monoclinic Pb3Se4 in No. 12 was studied in r2SCAN+rVV10, where its magnetic moment per atom equals 0.00 μ_B/atom.